Calculated properties

LaMo2Si2C (P4/mmm) was studied in r2SCAN meta-GGA, where its inverse absorption coefficient α⁻¹ at 30.4 nm from time-dependent density functional theory equals 18.8 nm, its inverse absorption coefficient α⁻¹ at 58.4 nm from time-dependent density functional theory equals 12.4 nm, its reflectivity at 30.4 nm (TDDFT) equals 0.71 % and its reflectivity at 58.4 nm (TDDFT) equals 7.6 %. Al<sub>2</sub>GaCo (Cmcm, No. 63) was studied in r2SCAN meta-GGA, where its inverse absorption coefficient α⁻¹ at 30.4 nm from time-dependent density functional theory equals 43.2 nm, its inverse absorption coefficient α⁻¹ at 58.4 nm from time-dependent density functional theory equals 30.7 nm, its reflectivity at 30.4 nm (TDDFT) equals 0.23 % and its reflectivity at 58.4 nm (TDDFT) equals 5.2 %. Within r2SCAN meta-GGA, AlSi (P-1, No. 2) is found to have an inverse absorption coefficient α⁻¹ at 30.4 nm from time-dependent density functional theory of 393.9 nm, an inverse absorption coefficient α⁻¹ at 58.4 nm from time-dependent density functional theory of 135.0 nm, a reflectivity at 30.4 nm (TDDFT) of 0.13 % and a reflectivity at 58.4 nm (TDDFT) of 3.3 %. Within r2SCAN meta-GGA, indium sulfide (In<sub>2</sub>S<sub>3</sub>) (I4<sub>1</sub>/amd, No. 141) is found to have an inverse absorption coefficient α⁻¹ at 30.4 nm from time-dependent density functional theory of 40.7 nm, an inverse absorption coefficient α⁻¹ at 58.4 nm from time-dependent density functional theory of 16.8 nm, a reflectivity at 30.4 nm (TDDFT) of 0.14 %, a reflectivity at 58.4 nm (TDDFT) of 4.5 % and an absorption length ratio L<sub>abs</sub>(30.4 nm)/L<sub>abs</sub>(58.4 nm) of 2.4.